Simulation summary

| Compound | Symmetry | Case | Method | Remark | Thermodynamic transition level ε(0/-1) relative to the valence band maximum under +2% biaxial strain in the (001) plane [eV] |
|---|---|---|---|---|---|
| alpha-quartz SiO2 | P3221 | substitutional Cd impurity at the Si site (Cd_{Si}), ground-state configuration in each charge state | HSE06 hybrid DFT | a doubtful state; the supercell may bias an open shell's anisotropy; depends on the cell's size; it may have changed its form; not checked against measurements | 2.058 |